Relaxed structures from a DFT study of N on As's site at the B core of the 90° Shockley partial in BAs (F-43m)

They can include metastable forms and reference structures, such as a clean host or a free molecule. Learned potentials proposed many of the starting structures, and made any amorphous part.

The defect in the dipole's cell (As287B288N), relaxed in r2SCAN:
576
Lattice="16.5858 -16.6472 0.0114 18.557 16.6472 -0.0169 0 0 13.5337" pbc="T T T"
As 17.335 -14.205 0.023
B 19.25 -13.498 0.023
As 13.288 -11.436 0.021
As 19.16 -11.428 0.016
B 15.242 -10.735 0.02
B 21.08 -10.716 0.012
As 9.281 -8.663 0.027
As 15.205 -8.653 0.018
As 21.047 -8.66 0.01
B 17.165 -7.967 0.015
B 11.249 -7.934 0.022
As 17.18 -5.89 0.016
As 22.99 -5.925 0.004
As 11.259 -5.809 0.018
B 24.934 -5.264 0.019
B 7.263 -5.157 0.019
B 13.263 -5.165 0.016
B 19.145 -5.206 0.011
As 24.964 -3.212 0.03
As 7.193 -3.068 0.019
As 13.347 -3.084 0.01
As 19.223 -3.132 0.012
B 21.195 -2.453 0.002
B 3.212 -2.43 0.025
B 15.351 -2.413 0.014
As 15.524 -0.339 0.045
B 0.989 0.354 0.03
B 17.528 0.351 0.019
As 17.782 2.421 0.013
As 29.999 2.38 0.018
As 12.088 2.588 0.003
B 25.822 3.019 0.037
B 19.775 3.117 0.009
B 31.94 3.133 0.012
B 14.019 3.188 0.001
As 25.848 5.14 0.02
As 14.08 5.234 0.004
As 19.885 5.193 0.008
B 16.022 5.906 0.004
B 21.87 5.877 0.011
B 27.84 5.856 0.011
As 10.252 7.973 -0.01
As 16.053 7.965 0.005
As 21.905 7.965 0.009
B 12.191 8.635 0.013
B 17.993 8.661 0.003
B 23.876 8.662 0.015
As 12.182 10.675 0.031
As 17.976 10.732 0.002
As 23.861 10.76 0.01
B 14.103 11.373 -0.004
B 19.913 11.433 0.003
As 19.836 13.509 0.001
B 15.941 14.18 -0.007
B 26.905 -2.583 0.109
As 2.991 -0.34 0.06
B 6.738 0.399 0.057
B 11.655 0.594 0.159
As 27.21 -0.587 0.41
B 10.03 0.724 0.549
As 29.489 -0.554 1.546
As 9.353 2.484 1.513
B 7.376 5.944 1.643
As 14.411 -14.211 1.712
B 16.339 -13.5 1.714
As 16.241 -11.428 1.709
As 22.054 -11.418 1.695
B 12.257 -10.773 1.712
B 18.179 -10.733 1.706
As 12.235 -8.658 1.708
As 18.141 -8.662 1.704
As 23.939 -8.667 1.679
B 14.212 -7.962 1.711
B 20.084 -7.969 1.701
B 25.878 -8.009 1.694
B 8.293 -7.942 1.719
As 25.874 -5.98 1.704
As 14.228 -5.867 1.712
As 20.098 -5.904 1.701
As 8.29 -5.805 1.717
B 16.213 -5.193 1.709
B 22.047 -5.225 1.697
B 10.261 -5.043 1.701
As 22.111 -3.157 1.698
As 4.24 -3.102 1.719
As 16.29 -3.113 1.712
As 10.305 -2.869 1.651
B 29.7 -2.581 1.697
B 24.063 -2.494 1.714
B 6.192 -2.368 1.741
B 18.28 -2.429 1.702
B 12.374 -2.346 1.66
As 18.467 -0.355 1.694
As 24.233 -0.409 1.683
B 20.474 0.34 1.669
B 33.233 0.349 1.684
B 14.586 0.369 1.75
As 3.654 2.448 1.706
As 14.875 2.436 1.708
As 20.738 2.41 1.691
B 28.872 2.988 1.706
B 16.847 3.12 1.704
B 22.777 3.078 1.694
B 5.543 3.169 1.695
B 11.18 3.295 1.678
As 28.828 5.128 1.7
As 16.956 5.194 1.699
As 22.857 5.171 1.699
As 11.203 5.3 1.687
B 24.86 5.842 1.72
B 13.139 5.928 1.695
B 18.921 5.889 1.698
As 13.157 7.967 1.704
As 18.962 7.966 1.697
As 24.879 7.967 1.709
B 15.087 8.654 1.697
B 20.922 8.664 1.699
As 15.072 10.71 1.697
As 20.909 10.747 1.697
B 16.992 11.418 1.693
B 22.862 11.461 1.701
As 16.919 13.486 1.687
B 18.829 14.199 1.691
As 18.62 16.291 1.697
B 27.804 -5.322 1.754
As 27.798 -3.294 1.798
As 6.043 -0.279 1.847
As 12.551 -0.288 1.803
B 3.971 0.372 1.761
As 26.737 2.316 1.777
B 26.191 0.285 1.938
As 32.279 -0.382 3.343
B 23.298 0.305 3.345
B 30.236 0.313 3.317
B 8.38 3.225 3.265
As 8.35 5.262 3.308
As 17.34 -14.205 3.403
B 19.252 -13.495 3.403
As 13.283 -11.443 3.4
As 19.159 -11.43 3.396
B 15.239 -10.741 3.399
B 21.082 -10.732 3.388
As 9.279 -8.67 3.405
As 15.204 -8.658 3.398
As 21.044 -8.675 3.388
B 17.164 -7.97 3.395
B 22.975 -7.993 3.374
B 11.247 -7.935 3.393
As 22.975 -5.951 3.385
As 17.181 -5.894 3.395
As 11.252 -5.808 3.385
B 24.915 -5.321 3.39
B 19.144 -5.207 3.392
B 7.316 -5.067 3.412
B 13.25 -5.146 3.403
As 24.927 -3.301 3.397
As 30.64 -3.209 3.408
As 19.221 -3.134 3.39
As 13.299 -3.049 3.413
As 7.313 -2.904 3.415
B 3.198 -2.435 3.404
B 15.328 -2.407 3.405
B 21.184 -2.449 3.386
B 9.646 -1.877 3.392
As 21.344 -0.373 3.371
As 2.982 -0.344 3.41
As 15.507 -0.334 3.436
B 1.002 0.356 3.389
B 17.536 0.352 3.403
As 11.957 2.419 3.372
As 17.787 2.423 3.392
As 23.711 2.364 3.415
As 29.967 2.388 3.378
As 6.515 2.492 3.393
B 13.933 3.11 3.39
B 19.783 3.114 3.385
B 31.928 3.122 3.379
As 25.843 5.134 3.437
As 14.045 5.189 3.388
As 19.89 5.194 3.387
B 27.839 5.847 3.4
B 15.999 5.879 3.388
B 21.877 5.881 3.388
B 10.257 5.96 3.373
As 16.041 7.948 3.387
As 10.253 7.985 3.385
As 21.915 7.976 3.388
B 12.194 8.634 3.4
B 17.984 8.651 3.388
B 23.892 8.686 3.395
As 12.188 10.667 3.42
As 17.97 10.724 3.385
As 23.892 10.804 3.391
B 14.101 11.383 3.396
B 19.906 11.426 3.386
As 19.828 13.502 3.382
B 15.938 14.181 3.377
B 26.824 -2.595 3.507
N 9.924 -0.384 3.506
B 11.366 0.2 3.487
B 25.812 3.012 3.478
B 7.054 0.471 3.636
As 26.512 -0.591 3.811
B 8.797 0.327 4.287
As 24.22 -0.566 4.929
As 9.245 2.437 4.915
B 33.223 0.348 5.046
B 7.383 5.932 5.021
As 14.396 -14.214 5.089
B 16.331 -13.506 5.092
As 16.236 -11.432 5.091
As 22.052 -11.411 5.08
B 12.281 -10.741 5.091
B 18.175 -10.738 5.088
As 18.136 -8.668 5.087
As 23.943 -8.669 5.059
As 12.251 -8.644 5.084
B 8.289 -7.954 5.096
B 14.222 -7.955 5.088
B 20.078 -7.978 5.08
B 25.876 -7.993 5.084
As 25.874 -5.962 5.095
As 14.237 -5.867 5.087
As 20.088 -5.917 5.082
As 8.29 -5.827 5.092
B 27.808 -5.307 5.123
B 16.219 -5.192 5.086
B 22.032 -5.248 5.075
B 10.271 -5.098 5.075
As 22.08 -3.197 5.077
As 4.22 -3.12 5.093
As 16.3 -3.116 5.087
As 10.312 -2.971 5.084
B 24.02 -2.58 5.073
B 29.66 -2.506 5.087
B 6.151 -2.376 5.088
B 18.287 -2.428 5.082
As 18.475 -0.353 5.086
As 29.478 -0.41 5.056
As 5.853 -0.295 5.141
B 20.461 0.345 5.068
B 3.884 0.37 5.101
B 14.529 0.371 5.131
As 14.866 2.433 5.085
As 20.725 2.416 5.082
As 3.652 2.453 5.08
B 16.844 3.117 5.079
B 22.745 3.098 5.084
B 28.954 3.092 5.097
B 5.545 3.185 5.076
B 11.135 3.188 5.059
As 11.182 5.235 5.062
As 16.956 5.192 5.079
As 22.846 5.183 5.085
As 28.879 5.181 5.086
B 13.121 5.901 5.08
B 18.922 5.885 5.078
B 24.845 5.862 5.103
As 13.148 7.949 5.087
As 18.962 7.962 5.078
As 24.872 7.972 5.09
B 15.084 8.638 5.079
B 20.92 8.656 5.08
As 15.073 10.693 5.078
As 20.904 10.739 5.077
B 16.991 11.417 5.076
B 22.854 11.447 5.08
As 16.923 13.49 5.071
B 18.836 14.2 5.073
As 18.635 16.292 5.057
As 27.797 -3.275 5.159
B 12.346 -2.353 5.16
As 12.427 -0.27 5.241
As 26.986 2.351 5.166
B 27.527 0.308 5.326
As 8.694 -0.294 6.429
B 8.364 3.215 6.636
B 9.144 -2.338 6.712
As 21.421 -0.382 6.726
As 32.357 -0.374 6.748
B 23.476 0.305 6.7
B 30.413 0.308 6.717
As 23.75 2.373 6.745
As 8.335 5.253 6.702
B 10.252 5.943 6.746
As 17.335 -14.205 6.785
B 19.25 -13.5 6.782
As 13.288 -11.436 6.786
As 19.16 -11.429 6.778
B 15.242 -10.736 6.785
B 21.08 -10.716 6.767
As 9.281 -8.67 6.789
As 15.205 -8.653 6.782
As 21.046 -8.66 6.77
B 11.255 -7.954 6.775
B 17.165 -7.967 6.779
B 22.983 -7.975 6.754
As 17.181 -5.891 6.78
As 22.989 -5.924 6.767
As 11.27 -5.843 6.76
B 24.933 -5.263 6.784
B 7.256 -5.169 6.787
B 13.268 -5.176 6.785
B 19.145 -5.206 6.775
As 24.963 -3.211 6.796
As 30.642 -3.224 6.763
As 7.193 -3.082 6.777
As 13.355 -3.093 6.792
As 19.223 -3.132 6.775
B 21.195 -2.453 6.766
B 3.213 -2.43 6.792
B 15.359 -2.417 6.783
As 3.008 -0.339 6.815
As 15.549 -0.342 6.779
B 17.541 0.349 6.765
B 0.999 0.355 6.789
B 6.765 0.383 6.829
As 17.784 2.421 6.772
As 29.998 2.38 6.784
As 6.503 2.471 6.765
As 12.065 2.548 6.786
B 25.822 3.017 6.803
B 19.776 3.116 6.771
B 31.94 3.133 6.777
B 13.998 3.175 6.775
As 25.847 5.137 6.785
As 14.076 5.225 6.773
As 19.885 5.192 6.773
B 16.018 5.902 6.772
B 21.869 5.875 6.777
B 27.839 5.852 6.775
As 10.251 7.973 6.758
As 16.052 7.963 6.772
As 21.904 7.962 6.775
B 12.19 8.635 6.78
B 17.992 8.66 6.77
B 23.873 8.657 6.781
As 12.182 10.675 6.797
As 17.976 10.731 6.769
As 23.858 10.753 6.775
B 14.103 11.374 6.762
B 19.913 11.433 6.77
As 19.837 13.51 6.77
B 15.941 14.18 6.76
B 26.905 -2.583 6.875
B 11.601 0.562 7.069
As 27.209 -0.587 7.177
B 9.959 0.55 7.772
As 29.489 -0.553 8.312
As 9.334 2.527 8.286
As 23.937 -8.661 8.437
B 10.284 -5.127 8.434
As 10.308 -3.018 8.385
As 24.231 -0.409 8.449
B 20.477 0.339 8.432
B 33.235 0.35 8.448
B 5.522 3.19 8.442
B 11.18 3.304 8.443
B 7.37 5.953 8.395
As 14.411 -14.21 8.477
B 16.34 -13.5 8.478
As 16.241 -11.427 8.474
As 22.046 -11.404 8.451
B 12.257 -10.776 8.478
B 18.179 -10.733 8.47
As 12.237 -8.664 8.473
As 18.141 -8.662 8.469
B 8.29 -7.96 8.483
B 14.215 -7.969 8.478
B 20.084 -7.969 8.464
B 25.876 -8.005 8.458
As 25.873 -5.977 8.47
As 14.233 -5.877 8.479
As 20.097 -5.903 8.466
As 8.291 -5.837 8.473
B 27.803 -5.321 8.52
B 16.216 -5.196 8.475
B 22.047 -5.226 8.462
As 22.11 -3.157 8.464
As 4.243 -3.104 8.487
As 16.3 -3.115 8.477
B 29.7 -2.58 8.463
B 24.062 -2.494 8.48
B 6.2 -2.368 8.499
B 12.391 -2.357 8.459
B 18.287 -2.43 8.468
As 18.474 -0.356 8.453
As 12.732 -0.285 8.532
B 3.966 0.373 8.525
B 14.694 0.364 8.492
As 26.736 2.316 8.544
As 14.901 2.44 8.466
As 20.739 2.409 8.455
As 3.645 2.451 8.467
B 28.872 2.987 8.473
B 16.862 3.125 8.467
B 22.776 3.075 8.459
As 28.828 5.126 8.466
As 16.964 5.197 8.463
As 22.856 5.167 8.465
As 11.206 5.307 8.453
B 24.858 5.836 8.486
B 13.143 5.935 8.462
B 18.926 5.891 8.464
As 13.159 7.971 8.47
As 18.964 7.967 8.463
As 24.877 7.957 8.474
B 15.089 8.657 8.464
B 20.923 8.663 8.465
As 15.073 10.712 8.464
As 20.909 10.746 8.464
B 16.993 11.42 8.46
B 22.863 11.457 8.467
As 16.919 13.488 8.454
B 18.829 14.2 8.458
As 18.624 16.292 8.458
As 27.798 -3.293 8.565
As 6.029 -0.271 8.612
B 26.189 0.285 8.705
As 9.86 -0.245 9.785
B 8.348 3.277 9.995
B 22.975 -7.993 10.14
B 9.41 -2.3 10.077
As 21.34 -0.373 10.14
As 32.282 -0.381 10.109
B 23.295 0.304 10.113
B 30.238 0.314 10.084
As 29.968 2.389 10.146
As 12.033 2.485 10.128
As 6.468 2.558 10.148
B 31.928 3.123 10.147
As 8.334 5.296 10.07
B 10.251 5.971 10.134
As 10.252 7.994 10.15
As 19.829 13.503 10.149
B 15.938 14.182 10.144
As 17.336 -14.204 10.169
B 19.247 -13.493 10.168
As 13.283 -11.441 10.169
As 19.157 -11.428 10.162
B 15.24 -10.742 10.167
B 21.078 -10.726 10.153
As 9.28 -8.677 10.173
As 15.205 -8.66 10.167
As 21.042 -8.671 10.154
B 17.165 -7.971 10.163
B 11.251 -7.948 10.165
As 22.975 -5.951 10.152
As 17.182 -5.894 10.164
As 11.259 -5.831 10.152
B 24.914 -5.32 10.157
B 13.256 -5.161 10.172
B 19.144 -5.207 10.16
B 7.31 -5.107 10.173
As 24.927 -3.3 10.164
As 30.64 -3.207 10.174
As 13.317 -3.067 10.176
As 19.223 -3.134 10.159
As 7.299 -2.971 10.166
B 21.185 -2.45 10.154
B 3.198 -2.434 10.169
B 15.347 -2.409 10.173
As 2.972 -0.342 10.174
As 15.564 -0.336 10.2
B 0.996 0.357 10.155
B 11.798 0.401 10.2
B 17.566 0.351 10.173
As 17.799 2.423 10.157
As 23.71 2.363 10.182
B 25.811 3.01 10.246
B 13.98 3.145 10.153
B 19.789 3.115 10.152
As 25.842 5.131 10.204
As 14.066 5.21 10.152
As 19.893 5.195 10.153
B 27.839 5.843 10.168
B 16.013 5.891 10.154
B 21.878 5.879 10.155
As 16.048 7.955 10.153
As 21.914 7.973 10.155
B 12.195 8.638 10.165
B 17.989 8.655 10.155
B 23.89 8.676 10.161
As 12.189 10.67 10.187
As 17.972 10.727 10.152
As 23.887 10.787 10.156
B 14.101 11.384 10.162
B 19.908 11.428 10.153
B 26.824 -2.594 10.273
B 6.908 0.56 10.425
As 26.511 -0.591 10.578
B 8.552 0.557 11.106
As 24.219 -0.566 11.697
As 9.191 2.521 11.668
As 23.941 -8.663 11.831
B 20.079 -7.979 11.85
B 22.033 -5.249 11.844
As 22.081 -3.198 11.846
As 10.3 -2.994 11.827
B 24.02 -2.58 11.841
As 29.479 -0.41 11.823
B 20.461 0.345 11.844
B 33.222 0.348 11.814
B 16.862 3.122 11.847
B 5.524 3.21 11.849
B 11.133 3.188 11.807
As 11.177 5.243 11.819
As 16.964 5.197 11.846
B 7.377 5.941 11.794
B 13.123 5.903 11.842
B 18.927 5.887 11.846
As 18.964 7.964 11.846
B 15.085 8.639 11.845
B 20.922 8.657 11.847
As 15.074 10.694 11.844
As 20.906 10.74 11.844
B 16.992 11.417 11.843
B 22.857 11.445 11.846
As 16.922 13.49 11.837
B 18.835 14.201 11.839
As 18.632 16.293 11.825
As 14.396 -14.214 11.858
B 16.332 -13.506 11.862
As 16.236 -11.432 11.86
As 22.042 -11.395 11.854
B 12.28 -10.738 11.864
B 18.175 -10.738 11.857
As 18.137 -8.667 11.856
As 12.249 -8.638 11.861
B 8.29 -7.959 11.865
B 14.222 -7.956 11.858
B 25.875 -7.99 11.852
As 25.873 -5.959 11.862
As 14.237 -5.871 11.858
As 20.089 -5.918 11.851
As 8.291 -5.836 11.863
B 27.808 -5.307 11.89
B 16.219 -5.193 11.857
B 10.276 -5.112 11.85
As 27.797 -3.274 11.926
As 4.225 -3.121 11.856
As 16.305 -3.115 11.858
B 29.66 -2.505 11.854
B 6.162 -2.367 11.854
B 18.291 -2.428 11.853
B 12.352 -2.347 11.887
As 18.475 -0.353 11.867
As 5.793 -0.284 11.919
B 3.842 0.371 11.881
B 14.595 0.372 11.899
As 14.893 2.441 11.85
As 20.725 2.416 11.852
As 26.986 2.351 11.933
As 3.639 2.459 11.851
B 22.745 3.098 11.853
B 28.954 3.092 11.866
As 22.846 5.182 11.853
As 28.878 5.182 11.856
B 24.845 5.861 11.871
As 13.148 7.951 11.852
As 24.872 7.97 11.858
As 12.545 -0.26 11.965
B 27.528 0.309 12.092
As 8.642 -0.279 13.089
B 8.356 3.232 13.415
B 22.983 -7.976 13.528
As 30.641 -3.224 13.53
B 9.15 -2.305 13.456
As 21.422 -0.381 13.498
As 32.357 -0.374 13.516
B 23.476 0.305 13.469
B 30.413 0.308 13.484
As 23.75 2.374 13.514
As 6.495 2.483 13.529
As 8.333 5.265 13.481
B 10.254 5.943 13.513
